At the LAK on r²SCAN geometries level, F-43m AlSb containing 2.7×10²⁰ cm⁻³ of C_Sb defects (1.56% of Sb sites) (periodic dopant array, charge state q = 0, cell fixed to the undoped r2SCAN+rVV10 lattice, no SOC) (remark: the same calculation in HSE06 missed its lab check) shows an optical effective mass of the holes of 0.415 m_e and a unscreened plasma energy of 0.943 eV. At the RPBE at r²SCAN's lattice level, the Si(Hf)–Cu(i) pair in monoclinic hafnium oxide (charge 0, C1 symmetry, local vibrational mode: the 2nd highest of 2, mainly a stretch of O-Si) (remark: its lab check passed, but had no case like this) shows a harmonic wavenumber of 888 cm-1.